DFT results

According to r2SCAN+rVV10, single-layer In2Se3 (α-In2Se3 prototype) (at -2% biaxial strain, uniform polarization reversal at fixed lattice, starting with the fourfold metal below and sixfold above, s is the path length over all atoms) (remark: not checked against measurements) has a ΔV at s = 5.48 Å (vacuum above minus vacuum below) of 1.39 V.